Simulation summary

Within DD-PBE0 on HSE06 geometries, vanadium on the Si site neighboring F on the C site in 4H-SiC (4H polytype, charge 0, spin 1, on the hexagonal site of Si and the quasi-cubic site of C, about Cs symmetry, nucleus: V with 1 F at 1.95 Å and 3 C at 1.99 to 2.01 Å, part of the defect and with the most spin) (remark: not checked against measurements) is found to have a ⁵¹V quadrupolar coupling constant of -4.88 MHz.